Computed values

## kyanite (Al₂SiO₅) [P1̄], temperature: 600
HSE results
BTE-calculated κ_latt in the direction of easiest heat flow at 600 K (DFT-HSE06): 11.72 W m-1 K-1
average isotopically pure lattice thermal conductivity at 600 K (BTE, HSE06): 10.17 W m-1 K-1
proportion of heat-carrying phonon scattering due to 4-phonon interactions at 600 K (Peierls-Boltzmann equation, HSE06 hybrid functional): 4.6 %
phonon mean free path at 50% cumulative lattice thermal conductivity at 600 K (BTE, HSE06): 31.3 nm
a-axis lattice thermal conductivity at 600 K (BTE, HSE06): 9.29 W m-1 K-1
κ_lat along the b axis at 600 K from the phonon Boltzmann equation in HSE06: 10.66 W m-1 K-1